amorphous HfO2 with 6.7 OH per nm², surface Hf atom (bonded to 7 O, and to O of the adsorbate; 3.3 Å below the adsorbate-free surface's top heavy atom) beside reacted MeSO3H (split into CH3O3S (on Hf) and H (on O)), coverage 0.84 per nm²; PBEsol ΔSCF on r2SCAN+rVV10 geometries (remark: its lab check passed, but had no case like this; one small patch, and a learned potential made the glass; its calibration, in a metal, may not carry over; other products may be lower; less sure for a transition metal in a compound); binding energy Eb of the hafnium 4f7/2 level with respect to the vacuum level of the surface without adsorbates (calibrated to one measured line) 20.56 eV